DFT results

Compound; Case; Theory; Remark; Quadrupole coupling C_Q of ¹⁷O [MHz]
amorphous-phase InGaZnO4; "O atom (bonded to 1 In and 3 Ga; to 1 In and 2 Ga without the defect; 3.63 Å from the defect) at an O vacancy (charge +2; the missing O was bonded to 1 In, 1 Ga and 2 Zn; nearest metals Zn at 2.2 Å, Zn at 2.4 Å, In at 2.4 Å, Ga at 3.0 Å and In at 3.6 Å)"; HSE06 on r²SCAN geometries; "such values missed their lab check; a learned potential made the glass; includes a lasting rearrangement of the glass"; 3.10